DFT results

thermal ALD of NbSi2 on Si-terminated NbSi2(10-12) from NbI5, then Si2H6, doses: 10 Pa for 2 s then 100 Pa for 10 s, with 5 s purges; a mean-field microkinetic model on r2SCAN+rVV10//rev-vdW-DF2 (worse than guessing on published processes) (remark: this model missed its lab check; some by-products' volatility is assumed; saturation is unsure, as dense layers rebuild the surface; etching; that may be false, as this functional puts deposition too far uphill; the amount may depend on the film's assumed reach); net growth per cycle (GPC) of Nb at 200 °C -5.0 atoms/nm²; net growth per cycle (GPC) of Si at 200 °C -10 atoms/nm²; net growth per cycle (GPC) of Nb at 300 °C -5.0 atoms/nm²; net growth per cycle (GPC) of Si at 300 °C -10 atoms/nm²; net growth per cycle (GPC) of Nb at 400 °C -5.0 atoms/nm²; net growth per cycle (GPC) of Si at 400 °C -10 atoms/nm²